W3HfS4O4 (Cmmm), biaxial ε_∥ = +1.5%, (001) plane | PBE | a: 7.091 Å | lattice parameter b: 8.695 Å | lattice constant c: 6.037 Å | ρ: 8.229 g/cm³ | avg. NN distance r_NN: 2.185 Å | shortest center-to-vertex distance in the S coordination polyhedron: 2.412 Å